1. NaNiF₅ in C2/c, no. 15: r²SCAN atomic volume 12.5 Å3/atom
2. NdPaN₂Se in P2/m, no. 10: HSE06 (remark: 4f levels left out) calculated energy gap 2.21 eV
3. Rh₂GaSn₂ in P3̄m1, no. 164: r²SCAN E_f -0.49 eV atom⁻¹
4. Sc₂Zr₃IrPt₂ in Cmcm, no. 63: r²SCAN magnetic moment 0.00 Bohr magnetons per atom